ZrReS4 in P-6m2 / vdW-DF / density of states within about 0.2 eV of the Fermi energy 0.554 states/eV per atom / highest spin moment of any atom 0.000 Bohr magnetons